Calculations on Zr2GeSiO8 (P3) (-1.5% uniaxial strain along [11-20]) with PBEsol yield a lattice constant a of 5.859 Å, a lattice parameter c of 9.713 Å, a crystal density of 2.388 g/cc, a mean nearest-neighbour (NN) spacing of 1.728 Å, a shortest Ge–neighbor distance in the first coordination shell of 1.740 Å and a longest Ge–neighbour distance in the first coordination sphere of 1.742 Å.
With PBE, we obtain for orthorhombic TaSiCSn (Pmm2) (pressure: 10 GPa) a volume per atom of 15.9 Å3/atom.
Calculations on orthorhombic ordered In$_{0.75}$Ga$_{0.25}$Te$_{0.5}$Se$_{0.5}$ (F222) (+1.5% (100) biaxial strain, out-of-plane dimension fixed) with PBE yield an E$_{strained}$ − E$_{unstrained}$ of 1.320 meV per atom and an average in-plane stress (tensile positive) of 0.642 GPa.
Calculations on tetragonal LaY$_3$Al$_8$ (I$\bar{4}$2d) with PBE yield a volume per atom of 20.9 Å3/atom.